First-principles data

barium bismuth oxide BaBi2O6 (No. 70), W dopant on a Bi site, 1-in-8 replacement; r2SCAN; substitution energy: -5.51 eV
Mg-Ni-In compound MgNi2In (No. 123), Cu dopant on a Mg site, 1-in-8 replacement; SevenNet-0 (machine-learned potential); substitution energy: 0.58 eV
ordered Cd0.125Zn0.875Te (No. 8), In dopant on a Zn site (site 6 of 7), 1-in-21 replacement; LDA (remark: doubtful: it includes the strain energy of another functional's geometry); substitution energy: 1.15 eV
Ba2WInO6 (Fm-3m), Ca substituting for Ba, 1 in 8; HSE06 (remark: doubtful: it includes the strain energy of another functional's geometry); substitution energy: 0.79 eV
Ti-Nb-W-Al compound TiNbWAl5 (No. 123), Re dopant on a W site, 1-in-4 replacement; r2SCAN+rVV10; substitution energy: 0.13 eV
Y2RuNi3Ga4 (P-4m2), Al substituting for Ga (site 2 of 3), 1 in 16; HSE06; substitution energy: -0.07 eV
W-Ni compound WNi7 (No. 187), Co dopant on a Ni site (site 3 of 3), 1-in-21 replacement; PBEsol; substitution energy: 0.15 eV
calcium tin oxide Ca2Sn3O8 (No. 12), Ta dopant on a Sn site (site 1 of 2), 1-in-6 replacement; r2SCAN; substitution energy: -2.48 eV
Hf2SnS5Se (No. 156), Te dopant on a Se site, 1-in-4 replacement; r2SCAN+D3(BJ); substitution energy: 1.01 eV
Zn2SiO4 (I-42d), Re substituting for Si, 1 in 4; PBEsol; substitution energy: 7.74 eV
strontium niobium oxide Sr2NbO4 (No. 139), Zr dopant on a Nb site, 1-in-5 replacement; HSE06 (remark: doubtful: it includes the strain energy of another functional's geometry); substitution energy: -2.53 eV
InAl3P3As (Pmm2), Ge substituting for P (site 3 of 3), 1 in 12; LDA; substitution energy: 2.24 eV
Mg3Y3PtPd2 (P31m), Sn substituting for Mg, 1 in 9; r2SCAN+SOC (remark: doubtful: it includes the strain energy of another functional's geometry); substitution energy: -0.79 eV
Au-Cu-Sn compound Au2Cu2Sn (No. 107), Pt dopant on an Au site (10-fold site), 1-in-10 replacement; HSE06 (remark: doubtful: it includes the strain energy of another functional's geometry); substitution energy: -0.48 eV
Y-Pt-Sn compound YPtSn (No. 157), Ta dopant on an Y site, 1-in-9 replacement; r2SCAN+SOC (remark: doubtful: it includes the strain energy of another functional's geometry); substitution energy: 2.76 eV
PtTa2Se6, W substituting for Ta in a sheet, 1 in 6; r2SCAN; substitution energy: 1.87 eV